Calculations on the (010) surface of Ca-Pt-Au compound Ca<sub>2</sub>PtAu (Amm2, No. 38) (5.8 Å thick film) with rev-vdW-DF2 yield a calculated band gap E<sub>g</sub> of 0.0 eV. Calculations on Al<sub>2</sub>SnIBr<sub>5</sub> (P1, No. 1) with HSE06+D3 yield an average distance from Br to the nearest atom of 2.359 angstrom. Calculations on a neutral Tl vacancy in RbTlClBr (P4/mmm) (32-atom cell, from the pure elements) with PET-OMat-S (machine-learned potential) yield a ΔE<sub>f</sub> of 1.5 eV. With DFT-PBEsol, we obtain for Mg<sub>2</sub>CrFeAl<sub>2</sub>O<sub>8</sub> (Imm2, No. 44) (remark: not the ground state) a bulk modulus of 185 GPa.